DFT results

| formula | symmetry | case | theory | cell volume per atom [Å³ per atom] |
|---|---|---|---|---|
| Mg3N2 | R-3c | at 8 GPa | LDA | 11.0 |